crystal & symmetry & system & method & remark & result \\
\hline
NiS & Fm$\bar{3}$m, #225 & -0.5% equibiaxial strain in (001) & GGA-PBEsol & - & DOS(E$_F$) 0.641 states/eV per atom; mean carrier speed at the Fermi energy 7.053 10⁵ m/s; strain energy E$_s$ 0.736 meV atom⁻¹; average in-plane stress (tensile positive) -1.751 GPa \\
CrCoAs2 & Pmc21 & - & GGA-PBEsol & - & E$_{form}$ -0.3 eV/atom \\
TiMo$_2$NbS$_8$ & P3m1, #156 & -1% uniaxial strain parallel to [1$\bar{1}$00] & GFN1-xTB (tight binding) & - & average volume per atom 17 Å3/atom \\
Al$_3$P$_2$As & Imm2, #44 & - & GFN1-xTB (tight binding) & - & average volume per atom 21 Å3/atom \\
14H-SiC & - & +1.6% strain along the [1$\bar{1}$00] axis, no transverse cell relaxation & PET-OMat-S (machine-learned potential) & - & strain energy E$_s$ 3.887 meV atom⁻¹; uniaxial tensile stress (negative in compression) 7.357 GPa \\
NbWS$_2$Se$_2$ & P3m1, #156 & -0.8% equibiaxial strain in (0001) & PBE+D3(BJ) & - & DOS within ~0.2 eV of E$_F$ 0.457 states/eV per atom; strain energy E$_s$ 2.019 meV atom⁻¹; average in-plane stress (tensile positive) -1.960 GPa \\
InAlAsSb & P3m1, #156 & - & PBE+D3(BJ) & without LO-TO splitting & maximum zone-center phonon frequency (no LO-TO splitting) 343 cm-1 \\
CuAu-ordered InGaP2 & P-4m2 & - & SevenNet-l3i5 (machine-learned potential) & - & lowest optical-branch frequency at the BZ center (negative for an imaginary mode) 94.71 cm-1 \\
YInO$_3$ & R32, #155 & - & GGA-PBE & - & G$_H$ 57.15 GPa; Young's modulus (Voigt–Reuss–Hill average) 151.3 GPa; single-crystal elastic constant C11 242.6 GPa; single-crystal elastic constant C12 123.2 GPa; single-crystal elastic constant C13 98.02 GPa \\
Al2 Lu1 O6 Y1 & P4/mmm & external pressure of 3 GPa & GGA-PBEsol & - & directionally averaged hole effective mass (harmonic mean) 0.724 m₀ \\
Si$_3$C$_2$Ge & P6$_3$mc, #186 & - & DFT-LDA & doubtful: it includes the strain energy of another functional's geometry & E$_{form}$ 0.1 eV/atom \\
CaF$_2$ & P4$_2$/mnm, #136 & at 2.5 GPa & PET-OMAD-S+D3(BJ) (machine-learned potential) & - & lowest optical-branch frequency at the BZ center (negative for an imaginary mode) -97.78 cm-1 \\
TiMoVN3 & Imm2 & at 3 GPa & r²SCAN & - & longest center-to-vertex distance in the Ti coordination polyhedron 2.104 Å; volume change -0.941 % \\
Sn$_2$ZrTiO$_6$ & R3m, #160 & - & MACE-MPA-0 (machine-learned potential) & - & θ$_D$^el 265.6 K \\
GeSiO$_4$ & F$\bar{4}$3m, #216 & - & PET-MAD-S 1.6 (machine-learned potential) & - & average volume per atom 19 Å3/atom \\
TiTaRu2 & Fm-3m & at 12 GPa & r²SCAN & doubtful & DOS within ~0.2 eV of E$_F$ 0.696 states/eV per atom \\
Al4HfTiC5 & R3m & - & MACE-MPA-0 (machine-learned potential) & - & E$_{form}$ -0.4 eV/atom \\
Ba$_2$P & R$\bar{3}$m, #166 & - & rSCAN & - & DOS within ~0.2 eV of E$_F$ 0.510 states/eV per atom; mean carrier speed at the Fermi energy 3.619 10⁵ m/s \\
TaNbO$_5$ & P2$_1$/m, #11 & sheared by +1.12% between the [010] and [100] axes & GGA-PBE & - & electron band mass 0.65 m₀ \\
PtHgPb & Imma, #74 & - & GGA-PBE & - & average volume per atom 23 Å3/atom \\
K$_3$SbTe$_4$ & I$\bar{4}$3m, #217 & - & GGA-PBE & - & average volume per atom 40 Å3/atom \\
Ti$_4$AlSiC$_2$ & Pm, #6 & at 10 GPa & r²SCAN & - & DOS within ~0.2 eV of E$_F$ 0.368 states/eV per atom \\
Ag$_3$As & Pm$\bar{3}$m, #221 & - & GGA-PBE & - & DOS within ~0.2 eV of E$_F$ 0.333 states/eV per atom; G$_H$ 23.03 GPa; Young's modulus (Voigt–Reuss–Hill average) 63.51 GPa; single-crystal elastic constant C11 106.8 GPa; single-crystal elastic constant C12 77.71 GPa; single-crystal elastic constant C44 31.38 GPa \\
CoZnOTe & R3m, #160 & +1% equibiaxial strain in (0001) & r²SCAN & - & DOS within ~0.2 eV of E$_F$ 0.430 states/eV per atom; mean carrier speed at the Fermi energy 2.640 10⁵ m/s \\
TaWS$_4$ & - & ultrathin sheet & r²SCAN & without LO-TO splitting & maximum zone-center phonon frequency (no LO-TO splitting) 404 cm-1 \\
InI & Cmcm & - & r²SCAN & - & G$_H$ 8.60 GPa; Young's modulus (Voigt–Reuss–Hill average) 21.47 GPa \\
Sn$_2$Si$_7$C & P1, #1 & +2.4% equibiaxial strain in (001) & SevenNet-l3i5 (machine-learned potential) & doubtful: it relaxed to a cell whose proportions differ from the given one's by over 8% & average volume per atom 21 Å3/atom \\
Rh$_2$Se$_3$ & R$\bar{3}$c, #167 & at 1.5 GPa & r²SCAN & - & cell length a 6.283 Å; c 16.49 Å; mass per unit volume 7.823 g/cm3; nearest-neighbor distance averaged over all atoms 2.462 Å; Se-site bond length averaged over the 4 nearest neighbours 2.486 Å \\
BiTaO$_4$ & Cmmm, #65 & - & GGA-PBEsol & - & E$_{form}$ -2.1 eV/atom \\
Sr2AlTaO6 & C2/m & +1.5% uniaxial strain along [010] & GGA-PBEsol & - & longest center-to-vertex distance in the Ta coordination polyhedron 1.988 Å; mean transverse strain ε$_{trans}$ -0.341 % \\
spinel Ga2ZnO4 & Fd-3m & - & MACE-MPA-0 (machine-learned potential) & - & E$_{form}$ -1.9 eV/atom \\
SnGeSe$_2$ & - & ultrathin sheet, uniaxially strained in-plane by +1.6%, normal to a shortest lattice vector & GGA-PBEsol & - & lowest optical-branch frequency at the BZ center (negative for an imaginary mode) 59.19 cm-1 \\